Calculated properties

Within HSE06 ΔSCF on r2SCAN geometries, an In atom (with a share of the trapped electrons; neighbours O at 2.12, 2.19, 2.20, 2.28 and 2.28 Å; nearest metal In at 2.96 Å; 2.07 Å from the defect) at an O vacancy holding one H (charge -1; as H on metal; the missing O was bonded to 3 In; nearest metals In at 1.6 Å, In at 2.1 Å, In at 2.2 Å, Ga at 2.9 Å and Ga at 3.5 Å) in non-crystalline InGaZnO4 formed by cooling at 3 kelvin per picosecond (remark: not checked against measurements; a learned potential made the glass; metals trap two of the electrons, and in HSE06 such forms are almost never as stable as charge +1; without the cell's charged background, about 0.2 eV higher per unit of positive charge) is found to have an In 3d core-level binding energy shift relative to the In average in the defect-free film of -0.59 eV.